formula  symmetry  system  method  remark  surface energy [J/m²]
RhPt2  #71  (015) face  r²SCAN  -  2.00
GdNi9In2  #127  (110) face  r²SCAN  -  1.82
MnFe14Si  Cmmm  (021) surface  r²SCAN  -  2.32
Ag3Sn3Se8  #166  (01-15) face  r2SCAN+rVV10  -  0.38
Hf2WO6  #12  (101) face  r2SCAN+U+rVV10  -  1.41
Sr2IrO4  Pbam  (121) surface  r²SCAN  -  1.03
Bi2Pt2O7  Fd-3m  (110) surface  r²SCAN  may be polar  1.00
Cu4Mo5O17  #2  (1-10) face  r²SCAN  -  0.40
CuSbS  #62  (011) face  r²SCAN  -  0.37
La2MgSi2  #127  (310) face  r²SCAN  -  1.15
ScSbS3  #160  (01-18) face  r2SCAN+D4  -  0.46
Hg8Zn3TiTe12  P1  (-111) surface  r2SCAN+rVV10  -  0.32
Cu2CdSnTe3S  #8  (001) face  r²SCAN  -  0.28
Ba2BiTaO6  C2/m  (20-1) surface  r2SCAN+rVV10  -  0.91
YBi17In6O36  #1  (101) face  r²SCAN  -  0.42
hexagonal WSi2  -  (10-11) face  r²SCAN  may be polar  2.02
Hf4NiGe4  #12  (11-2) face, non-spin-polarized  GGA-PBEsol  -  1.63
pyroxene CaNiGe2O6  -  (010) face  r2SCAN+U  -  0.95
Hg2CdSeS2  #36  (100) face  r2SCAN+rVV10  -  0.29
Ir2Hg2B  #63  (021) face  r²SCAN  -  0.50
CrB-type NbB  -  (010) face  r2SCAN+rVV10  -  3.77
In5Bi2Te  #8  (100) face  RPBE  -  0.15
Ni4B3  #62  (302) face, non-spin-polarized  r²SCAN  -  2.46
Ta4W  #87  (121) face  GGA-PBEsol  -  2.81
PtTi3N2  #194  (10-12) face  r²SCAN  -  1.99
orthorhombic CaVO3  -  (110) face  GGA-PBEsol  -  1.26
Y6CN2  #12  (20-3) face  r2SCAN+rVV10  -  1.30
FeAl3Si2  Pbcn  (110) surface, no spin  r²SCAN  -  1.32
CaCu2O4  #88  (211) face  r²SCAN  -  1.39
Sc2RuZn3  #166  (10-11) face  r2SCAN+rVV10  -  1.81
BiThTe  #129  (110) face  r²SCAN  -  0.58
LaMgAuP2  #156  (11-20) face  r²SCAN  -  0.92